Calculated properties

AgBr6K2Mn (space group C2/m), non-spin-polarized by DFT (r2SCAN) → energy difference ΔE with respect to the ferromagnetically initialised state 3184 meV per Mn atom
Br5IMg2Mn (space group Cm), ferromagnetic (001) planes stacked antiferromagnetically by vdW-DF2 (remark: doubtful: it includes the strain energy of another functional's geometry) → energy difference ΔE with respect to the ferromagnetically initialised state -3.08 meV per Mn atom
F6MnNa2 (space group P-31m), ferromagnetic (11-20) planes stacked antiferromagnetically by PBEsol+SOC (remark: doubtful: it includes the strain energy of another functional's geometry) → energy difference ΔE with respect to the ferromagnetically initialised state -0.66 meV per Mn atom
Al2Ge4Mn6Sc (space group P-6m2), non-spin-polarized by WC (remark: doubtful: it includes the strain energy of another functional's geometry) → energy difference ΔE with respect to the ferromagnetically initialised state 147.9 meV per Mn atom
LaMn2GeSi (space group I4mm), no spin by DFT (r2SCAN) (remark: doubtful: it includes the strain energy of another functional's geometry) → energy difference ΔE with respect to the ferromagnetically initialised state 698.4 meV per Mn atom
GaLiMn2O6 (space group R3), ferromagnetic (0001) planes stacked antiferromagnetically by SCAN (remark: doubtful: it includes the strain energy of another functional's geometry) → energy difference ΔE with respect to the ferromagnetically initialised state -9.00 meV per Mn atom
MnNa2O6Te (space group R3), ferromagnetic (0001) planes stacked antiferromagnetically by TM (remark: doubtful: it includes the strain energy of another functional's geometry) → energy difference ΔE with respect to the ferromagnetically initialised state 2.60 meV per Mn atom
BaCF2MnO3 (space group P6_3/m), non-spin-polarized by LDA+U (remark: doubtful: it includes the strain energy of another functional's geometry) → energy difference ΔE with respect to the ferromagnetically initialised state 4736 meV per Mn atom
Al3Mn2Pd (space group P4/mmm), ferromagnetic (110) planes stacked antiferromagnetically by DFT (r2SCAN) (remark: doubtful: it includes the strain energy of another functional's geometry) → energy difference ΔE with respect to the ferromagnetically initialised state 98.84 meV per Mn atom
Mn2Hf2CSi2 (space group I4/mmm), no spin by AM05 (remark: doubtful: it includes the strain energy of another functional's geometry) → energy difference ΔE with respect to the ferromagnetically initialised state 30.21 meV per Mn atom
Ga2Mn2Si (space group P-3m1), non-spin-polarized by RPA@PBEsol (remark: doubtful: it includes the strain energy of another functional's geometry) → energy difference ΔE with respect to the ferromagnetically initialised state 174.3 meV per Mn atom
Ca2MnSe3 (space group Cmcm), non-spin-polarized by DFT (LDA) (remark: doubtful: it includes the strain energy of another functional's geometry) → energy difference ΔE with respect to the ferromagnetically initialised state 635.4 meV per Mn atom
YMn2C2 (space group I4/mmm), no spin by DFT (LDA) (remark: doubtful: it includes the strain energy of another functional's geometry) → energy difference ΔE with respect to the ferromagnetically initialised state -4.38 meV per Mn atom
MnO4 (space group P2/m), spins alternating (001) planes by TM (remark: doubtful: it includes the strain energy of another functional's geometry) → energy difference ΔE with respect to the ferromagnetically initialised state 266.8 meV per Mn atom
MgMn4Se2Te3 (space group I-4m2), non-spin-polarized by TM (remark: doubtful: it includes the strain energy of another functional's geometry) → energy difference ΔE with respect to the ferromagnetically initialised state 1402 meV per Mn atom
AlGaGe2Mn2 (space group Imma), ferromagnetic (110) planes stacked antiferromagnetically by AM05 (remark: doubtful: it includes the strain energy of another functional's geometry) → energy difference ΔE with respect to the ferromagnetically initialised state 147.7 meV per Mn atom
Mg2MnWO6 (space group P21/c), no spin by PBEsol+SOC (remark: doubtful: it includes the strain energy of another functional's geometry) → energy difference ΔE with respect to the ferromagnetically initialised state 265.5 meV per Mn atom
ordered Hf0.8Zr0.2Mn (space group P4/mmm), ferromagnetic (100) planes stacked antiferromagnetically by DFT (PBEsol) (remark: doubtful: the reference from which the result counts may be unsound) → energy difference ΔE with respect to the ferromagnetically initialised state 3.78 meV per Mn atom
GaMn2Nb (space group Fm-3m), ferromagnetic (110) planes stacked antiferromagnetically by AM05 (remark: doubtful: it includes the strain energy of another functional's geometry) → energy difference ΔE with respect to the ferromagnetically initialised state 39.21 meV per Mn atom
Al2B2Mn3 (space group Cmmm), ferromagnetic (100) planes stacked antiferromagnetically by hybrid DFT (HSE06) (remark: doubtful: it includes the strain energy of another functional's geometry) → energy difference ΔE with respect to the ferromagnetically initialised state 19.56 meV per Mn atom
LaMn2Si2C (space group P4/mmm), no spin by TM (remark: doubtful: it includes the strain energy of another functional's geometry) → energy difference ΔE with respect to the ferromagnetically initialised state 20.21 meV per Mn atom
MnS2Se4Ta2 (space group P3m1), non-spin-polarized by MS-B86bl (remark: doubtful: it includes the strain energy of another functional's geometry) → energy difference ΔE with respect to the ferromagnetically initialised state 822.8 meV per Mn atom
MnPd4Sc5 (space group P4/mmm), non-spin-polarized by DFT (PBEsol) (remark: doubtful) → energy difference ΔE with respect to the ferromagnetically initialised state 71.88 meV per Mn atom
Mn2Sn (space group P-62m), spins alternating (0001) planes by vdW-DF-cx (remark: doubtful: it includes the strain energy of another functional's geometry) → energy difference ΔE with respect to the ferromagnetically initialised state 5.57 meV per Mn atom
Cl6Mg2Mn (space group C2/m), non-spin-polarized by DFT (LDA) (remark: doubtful: it includes the strain energy of another functional's geometry) → energy difference ΔE with respect to the ferromagnetically initialised state 1672 meV per Mn atom
HfMn2O8Te (space group Cmmm), non-spin-polarized by mBEEF (remark: doubtful: this method may have relaxed the cell to another structure than the given one) → energy difference ΔE with respect to the ferromagnetically initialised state 1814 meV per Mn atom
CaMn2C2 (space group Fddd), no spin by optB88-vdW (remark: doubtful: it includes the strain energy of another functional's geometry) → energy difference ΔE with respect to the ferromagnetically initialised state 40.19 meV per Mn atom
Ba3Mn2S6 (space group I4/mmm), ferromagnetic (100) planes stacked antiferromagnetically by DFT (r2SCAN) (remark: doubtful: it includes the strain energy of another functional's geometry) → energy difference ΔE with respect to the ferromagnetically initialised state 42.18 meV per Mn atom
Mn4PbSc4Si3 (space group I4mm), ferromagnetic (101) planes stacked antiferromagnetically by DFT (r2SCAN) (remark: doubtful: it includes the strain energy of another functional's geometry) → energy difference ΔE with respect to the ferromagnetically initialised state 275.0 meV per Mn atom
B6Mn5 (space group Cmmm), non-spin-polarized by r2SCAN+rVV10 (remark: doubtful: it includes the strain energy of another functional's geometry) → energy difference ΔE with respect to the ferromagnetically initialised state 532.7 meV per Mn atom
Ge2MnOS6Sr2 (space group P-42_1m), non-spin-polarized by r2SCAN+rVV10 → energy difference ΔE with respect to the ferromagnetically initialised state 3098 meV per Mn atom
Sc3Hf3MnTeSe (space group P-6), no spin by DFT (r2SCAN) (remark: doubtful: it includes the strain energy of another functional's geometry) → energy difference ΔE with respect to the ferromagnetically initialised state 232.9 meV per Mn atom